## Hf2Rh3Ir3 (Pmmm)
r²SCAN results
nearest neighbours (Hf–Rh): 2.77 Å
nearest neighbours (Ir–Ir): 2.77 Å
nearest neighbours (Rh–Ir): 2.78 Å

## AcPm$_{2}$Na$_{3}$Se$_{6}$ (No. 12)
r2SCAN+rVV10 results
nearest neighbours (Pm–Se): 2.95 Å
nearest neighbours (Na–Se): 2.97 Å
nearest neighbours (Ac–Se): 3.07 Å

## In$_{8}$Ag$_{3}$Ba$_{3}$ (No. 12)
r²SCAN results
nearest neighbours (Ag–In): 2.86 Å
nearest neighbours (Ba–In): 3.50 Å

## Ca3La2Au2 (C2/m)
r²SCAN results
nearest neighbours (Ca–Au): 3.05 Å
nearest neighbours (La–Au): 3.06 Å

## Pd$_{9}$Nb$_{2}$Sc (No. 139)
r²SCAN results
nearest neighbours (Nb–Pd): 2.73 Å
nearest neighbours (Pd–Pd): 2.76 Å
nearest neighbours (Sc–Pd): 2.78 Å

## MoNa2O8PTb (Ibca, No. 73)
r²SCAN results
nearest neighbours (P–O): 1.54 Å
nearest neighbours (Mo–O): 1.76 Å
nearest neighbours (Na–O): 2.27 Å
nearest neighbours (Tb–O): 2.29 Å

## Au$_{2}$Pd$_{6}$Fe (No. 12)
r²SCAN results
nearest neighbours (Fe–Pd): 2.72 Å
nearest neighbours (Pd–Au): 2.72 Å
nearest neighbours (Pd–Pd): 2.75 Å

## HfAg$_{3}$Cl$_{8}$ (No. 21)
r2SCAN+rVV10 results
nearest neighbours (Hf–Cl): 2.45 Å
nearest neighbours (Ag–Cl): 2.52 Å

## Ru$_{2}$CaBaSi$_{2}$ (No. 99)
r²SCAN results
nearest neighbours (Ru–Si): 2.38 Å
nearest neighbours (Ca–Ru): 2.99 Å
nearest neighbours (Ba–Ru): 3.38 Å

## AgTbBaTe$_{3}$ (No. 63)
r2SCAN+rVV10 results
nearest neighbours (Ag–Te): 2.78 Å
nearest neighbours (Tb–Te): 3.10 Å
nearest neighbours (Ba–Te): 3.46 Å

## MgSc$_{4}$Y (No. 123)
r²SCAN results
nearest neighbours (Sc–Mg): 3.15 Å
nearest neighbours (Sc–Sc): 3.18 Å
nearest neighbours (Y–Sc): 3.42 Å

## BiAgBa$_{2}$ (No. 123)
r2SCAN+rVV10 results
nearest neighbours (Ba–Ag): 3.62 Å
nearest neighbours (Ba–Bi): 3.62 Å

## NaGa(TeO3)2 (Pbca, No. 61)
r²SCAN results
nearest neighbours (Te–O): 1.86 Å
nearest neighbours (Ga–O): 1.91 Å
nearest neighbours (Na–O): 2.43 Å

## UNiSrSe$_{3}$ (No. 63)
r²SCAN results
nearest neighbours (Ni–Se): 2.41 Å
nearest neighbours (U–Se): 2.83 Å
nearest neighbours (Sr–Se): 3.10 Å

## LiYC$_{2}$N$_{4}$ (No. 60)
r²SCAN results
nearest neighbours (C–N): 1.22 Å
nearest neighbours (Li–N): 2.19 Å
nearest neighbours (Y–N): 2.32 Å

## Ni4AlAs3 (P-6m2)
r²SCAN results
nearest neighbours (Ni–As): 2.36 Å
nearest neighbours (Ni–Al): 2.43 Å